Task: estimate the PET-OMat-S (machine-learned potential) result for RuNiAl2 (P4/mmm, tetragonal) (+3% biaxial (100) strain at constant perpendicular cell length).
Answer: energy relative to the unstrained structure 28.27 meV atom⁻¹ and mean in-plane stress σ∥ (positive = tensile) 10.97 GPa

Q: What does r²SCAN+D3(BJ) give for CTe2 (Cmce, orthorhombic) (under 1.5 GPa)?
A: The a-axis length is 6.491 Å, the b is 6.014 Å, the unit cell dimension c is 9.086 Å, the theoretical density is 5.004 g/cm3, the mean nearest-neighbor separation is 1.909 Å and the min. C–1NN distance is 1.909 Å.

Q: What does DFT-LDA give for Mn2PdNiSb2 (R3m, rhombohedral) ((0001) in-plane biaxial strain of -1%)?
A: The electronic density of states near the Fermi level (within about 0.2 eV) is 0.249 states/eV per atom, the spin polarization around the Fermi energy is 89.41 % and the highest spin moment of any atom is 3.908 Bohr magnetons.

Task: estimate the HSE06+D3(BJ) result for C6H8O2 (C2/c, monoclinic) (under 4 GPa).
Answer: calculated E_gap 3.2 eV

Q: What does DFT (PBEsol) give for LuNi4Ga2Al (R-3m, rhombohedral)?
A: The theoretical density is 8.845 g/cm3, the mean nearest-neighbor separation is 2.425 Å, the a-axis length is 4.039 Å, the unit cell dimension c is 22.97 Å and the Lu-site bond length averaged over the 14 nearest neighbours is 2.950 Å.

Q: What does r2SCAN meta-GGA give for Ti3GaC (Pm-3m, cubic) ((001) in-plane biaxial strain of +1.5%)?
A: The electronic density of states near the Fermi level (within about 0.2 eV) is 0.608 states/eV per atom, the energy relative to the unstrained structure is 7.513 meV atom⁻¹ and the mean in-plane stress σ∥ (positive = tensile) is 5.428 GPa.

Task: estimate the MACE-MPA-0 (machine-learned potential) result for NaCa2Ga4 (Immm) (-2.25% biaxial strain in the (100) plane, other dimensions held) (remark: doubtful: it relaxed to a cell whose proportions differ from the given one's by over 8%).
Answer: energy relative to the unstrained structure 7.132 meV atom⁻¹ and mean in-plane stress σ∥ (positive = tensile) -2.326 GPa

Q: What does TASK give for high-pressure clinoenstatite (MgSiO3)?
A: The calculated E_gap is 7.3 eV.
In the lab, MgSiO3 (enstatite, Pbca) shows a band gap of 8.8 eV (300 K, normal-incidence specular reflectance).